Simulation summary

(10-10) TaCrN surface (P31m), 17.5 Å film by DFT-LDA (remark: doubtful: it includes the strain energy of another functional's geometry) → surface energy per unit area 3.11 J m-2
(010) ZrRhGe surface (Pnma), 4.0 Å film by DFT (r2SCAN) → surface energy per unit area 2.00 J m-2
(010) Tl2Se5 surface (C2/m), 12.3 Å film by PET-OMat-S (machine-learned potential) → surface energy per unit area 0.08 J m-2
(100) Mo4Cr3 surface (I4/mmm), 6.0 Å film by hybrid DFT (HSE06) (remark: doubtful: it includes the strain energy of another functional's geometry) → surface energy per unit area 3.51 J m-2
HgAlSCl (P3m1), (11-20) surface, 3.6 Å film by DFT (PBEsol) → surface energy per unit area 0.16 J m-2
(110) Y4CN surface (Imma), 7.5 Å film by MACE-MPA-0 (machine-learned potential) → surface energy per unit area 0.90 J m-2
(100) MgGa2Al2 surface (I4/mmm), 4.1 Å film by PBEsol+D3(BJ) (remark: doubtful: it includes the strain energy of another functional's geometry) → surface energy per unit area 1.18 J m-2
Sc3Pd7 (C2/m), (100) surface, 14.1 Å film by DFT (r2SCAN) → surface energy per unit area 1.52 J m-2
(100) YTe2 surface (P4/nmm), 15.3 Å film by DFT (r2SCAN) → surface energy per unit area 0.38 J m-2
(11-20) MnFe2Ni surface (P3m1), 4.9 Å film by HSE12s (remark: doubtful: it includes the strain energy of another functional's geometry) → surface energy per unit area 1.04 J m-2
(010) Ag2Te3 surface (Immm), 13.0 Å film by DFT (PBEsol) → surface energy per unit area 0.48 J m-2
CuAsO4 (I41md), (100) surface, 9.5 Å film by MACE-MPA-0+D3(BJ) (machine-learned potential) → surface energy per unit area 0.62 J m-2
Ni2As (Fm-3m), (111) surface, 15.6 Å film by SOGGA → surface energy per unit area 1.08 J m-2
(100) HgZn4STe4 surface (Imm2), 4.3 Å film by DFT (PBEsol) → surface energy per unit area 0.25 J m-2
RhPt3 (R-3m), (11-20) surface, 12.4 Å film by DFT (r2SCAN) → surface energy per unit area 2.19 J m-2
(001) FePt2 surface (I4/mmm), 11.3 Å film by DFT (PBEsol) → surface energy per unit area 1.86 J m-2
(100) TaRh surface (Pmma), 20.4 Å film by DFT (r2SCAN) → surface energy per unit area 2.37 J m-2
MoZn3 (Pm-3m), (111) surface, 4.4 Å film by PET-OMat-S (machine-learned potential) → surface energy per unit area 1.49 J m-2
(100) V10Mn surface (C2/m), 6.9 Å film by DFT-LDA (remark: doubtful: it includes the strain energy of another functional's geometry) → surface energy per unit area 3.16 J m-2
Ir8Pt (I4/mmm), (101) surface, 13.9 Å film by WC (remark: doubtful: it includes the strain energy of another functional's geometry) → surface energy per unit area 3.17 J m-2
(100) Ca2Pd2Bi surface (P4/mbm), 11.6 Å film by optB86b-vdW (remark: doubtful: it includes the strain energy of another functional's geometry) → surface energy per unit area 0.98 J m-2
La6NSe3S2 (C2/m), (010) surface, 18.4 Å film by DFT (r2SCAN) → surface energy per unit area 0.93 J m-2
(110) Rh2ZnGe surface (Fm-3m), 6.3 Å film by hybrid DFT (HSE06) (remark: doubtful: it includes the strain energy of another functional's geometry) → surface energy per unit area 1.35 J m-2
(10-10) MgAgCl3 surface (P-31m), 5.7 Å film by DFT-LDA (remark: doubtful: it includes the strain energy of another functional's geometry) → surface energy per unit area 0.48 J m-2